Q: What does one-shot HSE06 on r2SCAN+rVV10 orbitals and geometries give for an unsupported 6-cation-layer Hf₀.₅Zr₀.₅O₂ (111) slab cleaved from the monoclinic P21/c phase (Hf and Zr in alternate planes, bare, doped with 1 Ti for Hf per 49 Å² cell, dopants in the outermost cation layer) (remark: not checked against measurements)?
A: The dissolution energy of rutile TiO₂ with displaced host cations forming monoclinic HfO₂ is -0.053 eV per Ti.